DFT (r2SCAN) predicts that bismuth disulfide (space group #15) has a cell volume per atom of 25 Å³/atom. TASK gives platinum dinitride (space group #205) ((001) biaxial strain, ε = -0.8%) (remark: doubtful) an average electron effective mass of 0.63 m0. DFT (r2SCAN) gives Mn2FeAs (space group F-43m) (-0.5% uniaxial strain along [111]) (remark: doubtful) a magnetic moment per atom of 0.8 μB per atom. SevenNet-l3i5 (machine-learned potential) predicts that In2Ga2P3As (space group #6) has a cell volume per atom of 24 Å³/atom. PET-OMat-S (machine-learned potential) gives Rb2TiBrCl5 (space group #107) (+0.75% uniaxial strain parallel to [110]) a cell volume per atom of 31 Å³/atom. DFT (PBEsol) predicts that HfMn3Zn8 (space group #156) has a calculated density of 8.553 g/cm^3, a mean NN distance of 2.551 Å, an a of 4.938 Å, a lattice parameter c of 7.965 Å and an average of the 16 shortest interatomic distances from the Mn site of 2.912 Å. DFT (LDA) predicts that Sn3Te4 (space group R-3m) has an electronic DOS in a window of about ±0.2 eV centered on the Fermi energy of 0.239 states/eV per atom. r²SCANh predicts that GaAl2Sb3 (space group #156) (ordering with P3m1 symmetry, 33% of pairs unlike) (remark: doubtful: it includes the strain energy of another functional's geometry) has a total energy with respect to the P63mc-ordered phase of -0.052 meV/atom. hybrid DFT (HSE06) predicts that InAlPAs (space group P3m1) has a calculated E_gap of 1.6 eV. hybrid DFT (HSE06) gives V4Pd (space group #69) a ΔHf of -0.1 eV per atom. DFT (PBEsol) predicts that Ta3Nb2CrC6 (space group #156) (ε = -4.5% along [1-100], all other strain components zero) has a mean NN distance of 2.116 Å, a distance from carbon to the closest atom in its first coordination shell of 2.022 Å and a maximum distance from C to its first-shell neighbors of 2.217 Å. DFT (r2SCAN) gives hcp elemental cadmium (under 4.5 GPa pressure) a lowest Γ-point phonon frequency excluding acoustic modes (imaginary reported as negative) of 50.30 cm^-1. WC gives BaPb2Sc4O9 (space group #166) a hole conductivity effective mass (directional harmonic mean) of 1.633 m0. DFT (PBEsol) gives fergusonite lutetium orthoniobate ((001) biaxial strain, ε = +1.5%) an absorption edge at α = 10 μm⁻¹ of 4.171 eV, an optical reflectivity at a wavelength of 589 nm of 16.45 %, an index of refraction n for 589 nm light of 2.365, a 589 nm extinction coefficient of 0.000, an index of refraction n for 193 nm light of 2.643 and a 193 nm extinction coefficient of 0.915. DFT (r2SCAN) predicts that Zn4S2SeTe (space group Pm) (-0.8% biaxial strain in the (001) plane) has an average electron effective mass of 0.18 m0. HSE06+D3 predicts that Ge6H12N3OP (space group #160) has a calculated E_gap of 3.9 eV.